DFT results

compound  symmetry  theory  result
BaB$_{3}$N$_{3}$F$_{2}$  #150  HSE06  calculated min. direct gap 5.96 eV; calculated E$_{gap}$ with SO coupling 5.88 eV
VTi$_{2}$MgLiC$_{2}$O$_{3}$(0001) surface  #160  r²SCAN  surface energy σ 1.17 J/m^2
CsSb  #62  r²SCAN+rVV10  magnetic moment 0.00 μB/atom
Mn$_{2}$Cr$_{3}$Li$_{13}$Si$_{10}$HF$_{10}$  #123  r²SCAN, harmonic  minimum optical phonon frequency at q = 0 (r2SCAN, imaginary given as negative) 35 cm^-1; ω$_{max}$(Γ) (r2SCAN, no LO-TO splitting) 1188 cm^-1; lowest wavenumber of the cell-doubling phonons calculated with r2SCAN (negative if imaginary) 14 cm^-1; largest-magnitude imaginary frequency in the r2SCAN phonon spectrum (shown as negative, 0 if none) 0 cm^-1; ω$_{max}$ (r2SCAN) 1189 cm^-1; ⟨ω$_{ph}$⟩ (r2SCAN) 328 cm^-1